Simulation summary

Task: estimate the transition-state theory on r2SCAN+rVV10 (no better than guessing on published processes) result for the initial uptake of tricarbonyl(trimethylenemethane)ruthenium after the inhibitor butylphosphonic acid (100 Pa; a full layer wherever it stays) on bare Ru(0001) versus hydroxylated monoclinic ZrO2(-111), with 4.5 bridging OH per nm² (precursor at 10 Pa) (remark: this method missed its lab check on sticking probabilities; first steps on ideal surfaces, not a film's selectivity; this approach missed its lab check on selectivity; uptake on Ru(0001) is rough; uptake on ZrO2 is rough).
Answer: log10 of the relative uptake rate on Ru(0001) versus ZrO2 at 150 °C -48.7 and log10 of the relative uptake rate on Ru(0001) versus ZrO2 at 250 °C -39.7